Simulation summary

Within TASK, near-interface oxygen vacancy in a-Al2O3/a-In3GaZn2O8 (1.3 Å into the amorphous In3GaZn2O8 from interface 1) (remark: one site in one model; the glass itself may hold the carrier; a nearby site is lower; a lower state of another sort isn't counted; a lower structure may be missing; the same calculation in HSE06 missed its lab check) is found to have a transition level above valence band of amorphous In3GaZn2O8 (+2/0) of 1.92 eV. defect complex of an oxygen vacancy and an added hydrogen atom near the a-HfO2/a-In3GaZn2O8 heterointerface (2.0 Å into the amorphous HfO2 from interface 1) was studied in HISS (remark: one site in one model; one charge is only metastable; the passivant doesn't stay bonded at the defect; its depth differs with its charge; the same calculation in HSE06 missed its lab check), where its transition level above valence band of amorphous In3GaZn2O8 (+3/+1) equals 3.37 eV.